DFT results

r2SCAN meta-GGA run on Rh (fcc) sigma-9 (221)[1-10] symmetric tilt boundary containing Co, lowest-energy site, one solute atom per 0.87 nm² finished: shortest Co-Rh distance from the solute = 2.43 Å, Q_Bader(Co solute) = 0.42 e, Hirshfeld magnetic moment on the Co solute atom = 2.13 μ_B, Voronoi cell volume of the Co solute = 13.4 Å³